Task: estimate the r2SCAN+SOC result for the (110) surface plane of Nb2W2Mo (space group No. 42) (slab thickness = 5.2 Å).
Answer: DOS within ~0.2 eV of E_F 1.056 states/eV per atom

Q: What does r2SCAN meta-GGA give for an In dopant on an Au site (InAu) in Au4Ag (space group No. 12) (1 in every 24 substituted)?
A: The lattice constant a is 9.183 Å, the unit-cell parameter b is 4.133 Å, the unit-cell parameter c is 6.509 Å, the average of the 12 shortest interatomic distances from the doping site is 2.929 Å and the relative change in volume per atom is 0.648 %.

Task: estimate the PET-OMat-S+D3(BJ) (machine-learned potential) result for the (100) surface plane of Ga5As4Sb (space group No. 82) (slab thickness = 4.5 Å).
Answer: E_surf 1.05 J m⁻²

Task: estimate the HSE06 hybrid DFT result for a neutral interstitial Cu atom (Cu_i) in Sn2Si5CGe6 (space group No. 1) (28-atom supercell, elemental reference states) (remark: doubtful: it includes the strain energy of another functional's geometry).
Answer: E_form -0.02 eV

Task: estimate the r2SCAN meta-GGA result for ZrPd6Ga (space group No. 123).
Answer: lattice constant a 3.967 Å and unit-cell parameter c 7.801 Å

Q: What does HSE06 hybrid DFT give for monoclinic double perovskite Sr2ScNbO6?
A: The calculated E_gap is 4.63 eV.

Q: What does GGA-PBEsol give for Y3Fe2B2N3 (space group No. 139)?
A: The ΔE_f is -1.28 eV per atom.

Task: estimate the DFT-LDA result for neutral Ir on the Te site (IrTe) in Zr6IrTe2 (space group No. 157) (simulation box of 27 atoms).
Answer: DOS within ~0.4 eV of E_F 0.872 states/eV per atom

Q: What does MS-B86bl give for Mg4In3Ga2 (space group No. 12)?
A: The DOS within ~0.2 eV of E_F is 0.408 states/eV per atom.

Q: What does HSE06 hybrid DFT give for a substitutional Cd impurity (CdSi) in hexagonal diamond elemental silicon (space group No. 194) (1 in every 48 substituted)?
A: The highest spin moment of any atom is 0.087 Bohr magnetons.

Q: What does HSE06 hybrid DFT give for the (100) surface of Co2Ge3O8 (space group C2/m) (4.8 Å film)?
A: The E_surf is 0.60 J m⁻².

Q: What does revTPSS give for a neutral Rh vacancy (VRh) in CaRh3O4 (space group No. 223) (simulation box of 32 atoms) (remark: doubtful: the average over energy may be far from the value at the Fermi level itself, and can even change the other way)?
A: The DOS within ~0.4 eV of E_F is 0.783 states/eV per atom.

Q: What does GGA-PBEsol give for the (010) surface plane of FeCo2B (space group No. 62) (slab thickness = 16.3 Å)?
A: The mean nearest-neighbour distance is 2.018 Å, the geometric slab thickness excluding atomic radii is 15.31 Å and the minimum interatomic distance is 1.959 Å.

Q: What does GGA-PBEsol give for the (100) surface plane of MoIr2Co (space group No. 139) (slab thickness = 7.6 Å)?
A: The DOS within ~0.2 eV of E_F is 1.251 states/eV per atom, the spin polarization near the Fermi level is -13.11 % and the highest spin moment of any atom is 1.290 Bohr magnetons.

Q: What does PET-OMAD-S (machine-learned potential) give for a Tl dopant on a Sn site (TlSn) (next to 1 Ge and 3 Sn) in Sn5Ge4Si3 (space group No. 8) (1 in every 15 substituted)?
A: The substitution energy is 0.74 eV.

Task: estimate the HSE06 hybrid DFT result for a neutral P vacancy (VP) (site 1 of 2) in Ga4P3Sb (space group No. 121) (32-atom supercell, elemental reference states) (remark: doubtful: it includes the strain energy of another functional's geometry).
Answer: E_form 3.49 eV